Simulation summary

* Bi1 Br1 Ca1 S2(1 0 0) (#12), 13.2 Å thick film: rSCAN ionization energy 5.85 eV